Computed values

lanthanum palladium antimonide (LaPd4Sb2) in P4_2/mnm by r2SCAN meta-GGA -> shear modulus 38 GPa, Young's modulus 103 GPa
Sr2AsCl in R-3m by r2SCAN+rVV10 -> shear modulus 21 GPa, Young's modulus 52 GPa
thallium lanthanum selenide (TlLa4Se3) in I4/mmm by GGA-PBEsol -> shear modulus 34 GPa, Young's modulus 87 GPa
bismuth indium sulfide (BiInS3) in Pnma by r2SCAN+rVV10 -> shear modulus 20 GPa, Young's modulus 53 GPa
ScTiSn intermetallic in P4/nmm by r2SCAN+rVV10 -> shear modulus 41 GPa, Young's modulus 108 GPa
magnesium niobium nitride (Mg2NbN3) in P2_1/c by r2SCAN meta-GGA -> shear modulus 133 GPa, Young's modulus 315 GPa
AgZnInS3 in Cm by r2SCAN+rVV10 -> shear modulus 19 GPa, Young's modulus 53 GPa
rhodium selenide (Rh2Se3) in R-3m by r2SCAN+rVV10 -> shear modulus 36 GPa, Young's modulus 92 GPa
Tl8S3Cl2 in C2/m by r2SCAN+rVV10 -> shear modulus 7 GPa, Young's modulus 18 GPa
magnesium indium sulfide (Mg3In2S6) in R3 by r2SCAN meta-GGA -> shear modulus 17 GPa, Young's modulus 45 GPa
Ga5Sb3S3 in Pmm2 by r2SCAN+rVV10 -> shear modulus 22 GPa, Young's modulus 56 GPa
yttrium aluminum nitride (YAl3N4) in Cm by r2SCAN meta-GGA -> shear modulus 64 GPa, Young's modulus 171 GPa
TiCr2Po4 in C2/m by r2SCAN meta-GGA -> shear modulus 27 GPa, Young's modulus 68 GPa
FeCo4 intermetallic in I4/m by r2SCAN meta-GGA -> shear modulus 110 GPa, Young's modulus 279 GPa
ZnIn5S8 in F-43m by r2SCAN+rVV10 -> shear modulus 19 GPa, Young's modulus 52 GPa
Pt4Ag7 intermetallic in Cm by r2SCAN meta-GGA -> shear modulus 45 GPa, Young's modulus 122 GPa
scandium molybdenum oxide (ScMo2O6) in P4_2/mnm by r2SCAN meta-GGA -> shear modulus 94 GPa, Young's modulus 249 GPa
Ba5Zn6 intermetallic in Cmmm by r2SCAN+rVV10 -> shear modulus 7 GPa, Young's modulus 18 GPa
NiP2O6 in C2/c by r2SCAN+U -> shear modulus 47 GPa, Young's modulus 118 GPa
hexagonal PdTe by GGA-PBEsol -> shear modulus 24 GPa, Young's modulus 67 GPa
RbMg4As2P in P4/mmm by r2SCAN+rVV10 -> shear modulus 20 GPa, Young's modulus 50 GPa
Sc6CoRu5 intermetallic in Immm by r2SCAN meta-GGA -> shear modulus 57 GPa, Young's modulus 150 GPa
BaSe2S in P-42_1m by r2SCAN+rVV10 -> shear modulus 22 GPa, Young's modulus 54 GPa
potassium silver zirconium telluride (KAgZrTe3) in Cmcm by r2SCAN+rVV10 -> shear modulus 18 GPa, Young's modulus 46 GPa
BaAg2Au4 intermetallic in I4/mmm by r2SCAN meta-GGA -> shear modulus 19 GPa, Young's modulus 54 GPa
Y3Cu2 intermetallic in Cmmm by r2SCAN+rVV10 -> shear modulus 22 GPa, Young's modulus 58 GPa
TcRu3 intermetallic in P6_3/mmc by r2SCAN meta-GGA -> shear modulus 206 GPa, Young's modulus 514 GPa
sodium silver hafnium telluride (NaAg3HfTe4) in P-43m by r2SCAN meta-GGA -> shear modulus 7 GPa, Young's modulus 18 GPa
calcium carbide (Ca2C) in P4/mmm by r2SCAN meta-GGA -> shear modulus 19 GPa, Young's modulus 46 GPa
strontium niobium oxide (Sr2Nb5O9) in P4/mmm by GGA-PBEsol -> shear modulus 105 GPa, Young's modulus 267 GPa
MgB2O4 in Pbcn by r2SCAN meta-GGA -> shear modulus 25 GPa, Young's modulus 67 GPa
lanthanum tin oxide (La2Sn2O7) in P-1 by r2SCAN meta-GGA -> shear modulus 34 GPa, Young's modulus 88 GPa